Simulation summary

According to HSE06, Sn2Al3CoY3 (P-62m, No. 189) has an electronic density of states near the Fermi level (within about 0.2 eV) of 0.216 states/eV per atom.
At the HSE06 level, the (001) surface of Ba2AgO4 (I4/mmm) (12.9 Å film) shows an electronic density of states near the Fermi level (within about 0.2 eV) of 0.067 states/eV per atom.
At the r²SCAN+rVV10 level, the (100) face of Cu4Ni4Pd (I4/mmm, No. 139) (film thickness 7.6 Å) shows an electronic density of states near the Fermi level (within about 0.2 eV) of 0.742 states/eV per atom, a spin polarization near the Fermi level of -60.54 % and a maximum atom-resolved spin moment of 0.852 μB.
At the WC level, AlCuTi2 (P2_1/m, No. 11) shows an electronic density of states near the Fermi level (within about 0.2 eV) of 0.754 states/eV per atom.